Simulation summary

Q: What does BLYP give for PdSnTe₂ (space group R3̄m)?
A: The E_f is -0.17 eV/atom.

Q: What does MACE-MPA-0 (machine-learned potential) give for Au4SnSb (space group P4mm)?
A: The E_f is -0.06 eV/atom.

Q: What does hybrid DFT (HSE06) give for CuAlBr₄ (space group I4̄) (remark: doubtful: it includes the strain energy of another functional's geometry)?
A: The E_f is -1.09 eV/atom.

Q: What does DFT (r2SCAN) give for Ca₄TeSI₂ (space group P2/m)?
A: The E_f is -1.71 eV/atom.